Calculated properties

[rev-vdW-DF2] VSn₂S₄Se₂ (P3̄m1, no. 164): net magnetic moment = 0.12 μB/atom
[r2SCAN] CrIr₃ (P6₃/mmc, no. 194), +1.5% uniaxial strain along [0001]: net magnetic moment = 0.24 μB/atom